S_O in CaZrTeO6 in No. 149 (site fraction 1/18) was studied in PBEsol, where its computed maximum bandgap in the neighbourhood of the Fermi energy equals 1.703 eV and its computed energy gap between occupied and unoccupied states equals 1.703 eV.

The (11-20) surface plane of CsYCdBr6 in No. 149 (14.3 Å slab) was studied in optB88-vdW, where its electron affinity (EA) equals 4.1 eV.

stannite Cu2CdGeSe4 in I-42m was studied in HISS, where its computed energy gap between occupied and unoccupied states equals 1.463 eV.

Within mBEEF, Zn4In4PO9 in Cm (far pair) is found to have a M_tot per cell of 2 Bohr magnetons and a maximum spin magnetic moment on a single atom of 0.349 Bohr magnetons.

Within r²SCAN, neutral N_C (site 1 of 2) in Zr5C4N in No. 71 (30-atom supercell) is found to have an average nearest-neighbor outward relaxation at the defect site of 0.012 Å and a maximum host-atom displacement of 0.019 Å.

The (1 1 0) surface plane of NaRaIrH6 in No. 216 (8.4 Å slab) was studied in HSE06 (remark: doubtful: the cells may differ in a second way, such as a distortion that only some of them made, so their differences needn't come from the stated change), where its computed min. direct gap equals 4.053 eV.

Within vdW-DF2, Zr2IClBr4 in No. 38 is found to have a formation energy from the elements of -1.8 eV atom⁻¹.

A neutral Ga-on-Al antisite (site 2 of 4) in Ga3Al5As8 in Pmm2 (64-atom cell) was studied in r²SCAN, where its computed maximum bandgap in the neighbourhood of the Fermi energy equals 1.694 eV and its computed energy gap between occupied and unoccupied states equals 1.694 eV.

Within PBEsol, neutral La_Mg in MgLaGa2Al in No. 119 (25-atom supercell) is found to have an electronic density of states near the Fermi level (within about 0.4 eV) of 0.495 states/eV per atom.

Ru7Rh2Pt in P-6m2 was studied in PBEsol, where its incompressibility equals 326 GPa.

Within HSE06, the (1 0 0) surface plane of In2AlN2As in No. 44 (5.5 Å slab) is found to have an electron affinity (EA) of 4.3 eV.

The (1 0 0) surface plane of LiSrBi in No. 62 (8.1 Å slab) was studied in MVS, where its ionization energy equals 4.1 eV.